PBEsol on HSE06 geometries gives a nearest-neighbor Al_Sn–V_O pair in rutile SnO₂ (charge +2, spin 1/2, about Cs symmetry, nucleus: Sn with 6 O at 2.02 to 2.26 Å, 2.26 Å from the atom with the most spin) (remark: the isotropic part lacks core polarization) an isotropic component of the tin-119 hyperfine tensor of 104 MHz and an anisotropic ¹¹⁹Sn hyperfine coupling constant b (A∥ = a + 2b) of 3.28 MHz.